Simulation summary

Al(hfac)Cl adsorbed on Al-terminated θ-CuAl2(001), hfac: hexafluoroacetylacetonate
functional: RPBE//rev-vdW-DF2
remark: the same calculation in rev-vdW-DF2 missed its lab check
formation energy (against Al(s), HCl(g), H2O(g), CH4(g), HF(g) and H2(g)): 7.95 eV

H-covered Si(001)-2×1, with one Sb atom just under the site, reaction H* + H* → H2(g) (recombinative desorption) at neighbouring atoms of two dimers in one row (Si-H and Si-H), 2.36 nm² cell
functional: HSE06-D3(BJ)//r²SCAN+rVV10
remark: r2SCAN+rVV10 missed its lab check on barriers; its electronic state is in doubt
activation barrier: 1.49 eV
reverse barrier (from the adsorbed products): 0.43 eV